formula & system & functional & remark & binding energy (positive if bound) relative to interstitial F 4.9 Å into the GaN (Fermi level at mid-gap of GaN) [eV] & binding energy (positive if bound) relative to interstitial F 4.9 Å into the GaN (Fermi level at the CBM of GaN) [eV] \\
\hline
Ga dangling bond (backed by three N) with added F near the interface of SiO2 on the polar faces of GaN & 0.7 Å into the GaN from interface 1, the Ga face, (0001), of GaN against SiO2 & HSE06 & one site in one model; the site was built around H, so may be tight; a lower structure may be missing; not checked against measurements & 3.51 & 3.30 \\